Simulation summary

With r2SCAN meta-GGA, we obtain for a defect pair of a missing Si atom and P at the Si position in 4H-silicon carbide [#186] (4H polytype, charge -2, C1 but nearly Cs symmetry, atom: the defect's P, with 4 C as neighbours) an on-site force constant (stiffest axis, with all other atoms held) of 39.6 eV/Å², an on-site force constant (middle axis, with all other atoms held) of 28.7 eV/Å² and an on-site force constant (softest axis, with all other atoms held) of 25.0 eV/Å². Calculations on O interstitial in amorphous In-Ga-O (In:Ga = 1:1) with HISS (remark: a learned potential made the glass; not checked against measurements; it may sooner change its charge at most sites; a lower hop is often missed) yield a standard deviation over sites of the lowest single-hop barrier (charge 0, the O-O bond passes to another pair of O) of 0.33 eV. Calculations on a Ga atom (bonded to 4 O; 3.50 Å from the defect) at interstitial H (charge -1; as H on metal; nearest metals Zn at 1.6 Å, Zn at 1.8 Å, Zn at 3.1 Å, Zn at 3.2 Å and Ga at 3.3 Å) in amorphous oxide of Ga and Zn in the atomic ratio 1:5 with LAK on r2SCAN geometries (remark: such values missed their lab check; a learned potential made the glass; usually not the lowest form at this charge) yield a quadrupole coupling C_Q of ⁷¹Ga of -9.9 MHz. With r2SCAN+rVV10, we obtain for S-doped wurtzite ZnO (2.08% anion substitution) (Zn48O47S cell relaxed to zero stress, P reversal in 48 f.u., lowest-energy path obtained with no constraints imposed) (remark: not checked against measurements) a switching barrier of 63.7 meV per formula unit. With PBEsol on rescaled r2SCAN geometries, we obtain for a self-supporting film (orientation (100), thickness 1.14 nm) of rhodium (Rh) [#225] (6 layers of atoms, upper face decorated with ordered chlorine adatoms (6.9 nm⁻²), J ∥ [001], T = 300 K) (remark: not checked against measurements; functionals differ widely on its moments) a ballistic conductance per width (Fermi level shifted by -0.2 eV) of 20.9 G₀/nm, a ballistic conductance per width (Fermi level shifted by -0.1 eV) of 20.6 G₀/nm, a ballistic conductance per width (Fermi level shifted by +0.1 eV) of 22.6 G₀/nm and a ballistic conductance per width (Fermi level shifted by +0.2 eV) of 21.8 G₀/nm. Calculations on CCHCH2CHCCHCHCO adsorbed on Pt(111) with rev-vdW-DF2 yield a shortest bond from adsorbate C to surface Pt of 1.96 Å, a longest C-C bond length within the adsorbate of 1.53 Å and a C-O bond length within the adsorbate of 1.20 Å. Calculations on the reaction CH3OH* → CH3O* + H* on Ru(10-15) precovered with 1.2 DMPD per nm² (1.69 nm² cell, dmpd: 2,4-dimethylpentadienyl) with rev-vdW-DF2 (remark: this method missed its lab check on clean surfaces' barriers) yield an activation barrier from the adsorbed reactant of 0.43 eV and a reverse activation barrier from the separately adsorbed products of 1.19 eV. With r2SCAN + harmonic transition-state theory, we obtain for a Si dangling bond backed by three O close to the nitrided-SiO2/Si0.75Ge0.25(110) interface, with Si0.75Ge0.25(110) strained to match Si (6.1 Å into the amorphous SiO2 from interface 1, total charge 0, reaction: Si• + HF → Si-F + H) (remark: one path at one site in one model; the released atom ends up bonded, not free; the reactants have a lower arrangement; only H's modes are counted; no tunnelling; not checked against measurements) a kinetic isotope effect on the forward rate, hydrogen over deuterium (at 125 °C) of 4.1 and a kinetic isotope effect on the forward rate, hydrogen over deuterium (at 400 °C) of 2.5.